{"compound": "ordered Hf0.5Zr0.5O2", "space_group": "Pc", "system": "(Ta_Hf–Sr_Hf) defect complex, polar orthorhombic phase, Hf and Zr in alternate (001) planes, charge 0, spin 1/2, about C1 symmetry, nucleus: O with 2 Hf at 2.03 to 2.14 Å and 1 Zr at 2.16 Å, 4.56 Å from the atom with the most spin", "method": "PBEsol on HSE06 geometries", "remark": "this charge is never the stable one", "isotropic ¹⁷O hyperfine constant A_iso [MHz]": -2.49, "anisotropic part b of the ¹⁷O hyperfine interaction (A∥ = a_iso + 2b) [MHz]": -5.81, "electric quadrupole interaction constant eQV_zz/h of O-17 [MHz]": 1.11, "site spin magnetisation (Voronoi-cell integration) [electrons]": 0.037}
{"compound": "gaseous BH(PH3)", "system": "name: hydrido(phosphine)boron", "method": "binary-encounter-Bethe (BEB) theory on G0W0 levels//ωB97X-D3(BJ)", "remark": "not checked against measurements", "incident electron energy at maximum ionization cross section [eV]": 58}
{"compound": "low-cristobalite SiO2 (101) facet terminated by single silanols at 4.9/nm²", "system": "O atom (in C5H7NiO2; bonded to C and Ni; one of 2 alike) of the adsorbed product of the step O-H* + Ni(acac)2 → O-Ni(acac)* + Hacac, 0.61 nm⁻² coverage", "method": "r2SCAN on r2SCAN+rVV10 geometries", "remark": "the product may have lower forms", "ground-state Bader charge of O [e]": -1.18, "final-state Bader charge of O, including the core-hole charge [e]": -0.72, "number of electrons gained by the adsorbate on core-hole formation from Bader analysis, which overestimates the charge transfer": 0.18, "initial-state ΔBE(O 1s) range across like atoms (max − min) [eV]": 0.19}
{"compound": "wurtzite gallium(III) nitride", "space_group": "P63mc", "system": "(Zn_Ga–B_Ga) defect complex, charge 0, spin 1/2, about C1 symmetry, nucleus: Ga with 4 N at 1.92 to 1.94 Å, 1.94 Å from the atom with the most spin", "method": "r2SCAN on HSE06 geometries", "⁶⁹Ga quadrupole coupling constant [MHz]": 11.1, "site spin magnetisation (Voronoi-cell integration) [electrons]": -0.004}
{"compound": "parallel bilayer of CdI2-type ZnBr2 on HfSe2, strained to a common lattice, AbC BcA stacked", "system": "stacking listed bottom to top, anions in uppercase, layers strained to a common in-plane lattice constant", "method": "optB86b-vdW", "remark": "not checked against measurements", "Ev vs. top-surface vacuum level [eV]": -5.568, "conduction band edge Ec relative to the vacuum level on the upper side [eV]": -5.079}
{"compound": "hafnia", "space_group": "Pca21", "system": "Re_Hf", "method": "HSE06", "remark": "a further charge may be stable", "lowest stable charge state [e]": -5}
{"compound": "hafnium orthosilicate", "space_group": "I41/amd", "system": "(Ti_Hf–Al_Si) defect complex, q = -1", "method": "r²SCAN", "Bader charge of one O atom 2.9 Å from the defect center [e]": -1.42, "Bader charge of one O atom 3.7 Å from the defect center [e]": -1.46, "Bader charge of one O atom 3.9 Å from the defect center [e]": -1.45, "Bader charge of one Si atom 4.1 Å from the defect center [e]": 3.19, "Bader charge of one Hf atom 4.1 Å from the defect center [e]": 2.73, "mean Bader charge per atom for 2 Hf atoms lying 4.3 Å from the defect center [e]": 2.72}
{"compound": "amorphous InZnO_x (In/Zn = 1/2)", "system": "hydroxyl's O at interstitial H (charge +1)", "method": "r2SCAN with half a core hole", "remark": "such values missed their lab check; a learned potential made the glass; some sites aren't minima in HSE06; some sites include a lasting rearrangement of the glass", "shift of the O K-edge absorption threshold with respect to the same atom in the absence of the defect, maximum across 27 sites [eV]": 2.59, "1σ scatter of the energy shift of the O K-edge XAS onset over 27 sites [eV]": 0.37, "average defect-induced shift in the absorption onset of the O K edge, same atom with and without the defect, for the 3 absorbing sites bonded to 2 In [eV]": 2.06, "site-averaged O K-edge onset shift ΔE_onset for O bonded to 2 In and 1 Zn (6 sites, relative to the same atom in the defect-free cell) [eV]": 1.92, "site-averaged O K-edge onset shift ΔE_onset for O bonded to 1 In and 2 Zn (9 sites, relative to the same atom in the defect-free cell) [eV]": 2.11, "average defect-induced shift in the absorption onset of the O K edge, same atom with and without the defect, for the 6 absorbing sites bonded to 3 Zn [eV]": 1.93}
{"compound": "amorphous InGaZnO4 with a surface OH density of 6.9 nm⁻²", "system": "band of the bend of OH bonded to two Zn (mixed with the bend of OH bonded to Ga; the higher in wavenumber of 2 such; one mode per cell) at the reacting site before the step O-SiH2(NEt2)* + H2O → O-SiH2(OH)* + HNEt2 (earlier: SiH2(NEt2)2 binds at O-H and loses NEt2 as HNEt2), simulation cell of 1.2 nm²", "method": "PBEsol", "remark": "not checked against measurements; one small patch, and a learned potential made the glass", "integrated IR absorption intensity per cell, polarised along the surface normal [km/mol]": 2.0}
{"compound": "net deposition reaction MoCl4 (g) + 10 SiH2Cl2 (g) -> MoSi2 (s) + 8 SiHCl3 (g) + 6 H2 (g)", "method": "r2SCAN+rVV10//rev-vdW-DF2", "remark": "this method missed its lab check, putting depositions too far uphill", "ΔE_elec of reaction [eV]": -4.67, "Gibbs reaction energy at 200 °C, all gases at 1 bar each [eV]": -5.68, "Gibbs reaction energy at 300 °C, all gases at 1 bar each [eV]": -5.85, "Gibbs reaction energy at 400 °C, all gases at 1 bar each [eV]": -6.03}
{"compound": "formation of 2 NH2* from N2H4* on Mo(110) at a precoverage of 12.5 CO nm⁻²", "system": "A = 1.12 nm²", "method": "harmonic transition-state theory on rev-vdW-DF2", "remark": "this method missed its lab check on clean surfaces' barriers; any barrier to entering the layer is left out", "log10 γ (reaction probability per gas-phase collision with the surface, no blocking by the layer, 300 °C)": -1.9}
{"compound": "adsorbate-free Rh(111)", "system": "C atom (bonded to H, 2 C and Co, and to Rh of the surface) of intact adsorbed CoCp2, 1.01 nm⁻² coverage", "method": "r2SCAN ΔSCF on r2SCAN+rVV10 geometries", "remark": "its lab check passed, but had no case like this; partly dissociated, with a bond stretched by over 18%; includes a rearrangement of the slab", "C 1s BE (vs. EF, one-point calibration to experiment) [eV]": 284.37}
{"compound": "magnesia", "space_group": "Fm-3m", "system": "(B_Mg–B_Mg) defect complex, charge +1, spin 1/2, about C2 symmetry, nucleus: O with 1 B at 1.49 Å and 5 Mg at 2.10 to 2.38 Å, 1.49 Å from the atom with the most spin, mean of 2 alike", "method": "HSE06", "remark": "this charge is never the stable one", "oxygen-17 hyperfine interaction tensor eigenvalue closest to zero [MHz]": -12.8, "principal component of A(¹⁷O) with the second-largest magnitude [MHz]": -12.9, "¹⁷O HFC principal value Aii (greatest in magnitude) [MHz]": -41.8, "A_iso^core(¹⁷O) [MHz]": 7.08}
{"compound": "one Mo atom coadsorbed with 0.25 monolayer of I on Ru(0001)", "method": "PBEsol", "remark": "the same calculation in r2SCAN+rVV10 missed its lab check on metal adatoms; the added element's arrangement is assumed", "adsorption energy relative to the free atom (negative = bound) [eV]": -5.735}
{"compound": "reaction Ir(CH2CH)(acac)* → Ir(acac)* + CH2CH* on Ir(100)", "system": "acac: acetylacetonate", "method": "harmonic transition-state theory on optB88-vdW//rev-vdW-DF2", "remark": "the same calculation in rev-vdW-DF2 missed its lab check on barriers", "base-10 logarithm of the forward reaction rate constant in s⁻¹ at 200 °C": 7.3, "base-10 logarithm of the forward reaction rate constant in s⁻¹ at 300 °C": 8.6, "base-10 logarithm of the forward reaction rate constant in s⁻¹ at 400 °C": 9.4, "base-10 logarithm of the per-site reverse rate constant in s⁻¹ at 300 °C and unit coverages": 5.8}
{"compound": "ZnEt2 adsorbed on graphite(0001)", "system": "coverage 0.77 per nm², intact", "method": "r2SCAN+rVV10", "slab deformation energy [eV]": 0.00, "energy cost of distorting the adsorbate from its free geometry to its adsorbed geometry [eV]": 0.01, "E_int between the deformed adsorbate and surface [eV]": -0.57, "non-local van der Waals contribution to the adsorption energy [eV]": -0.37}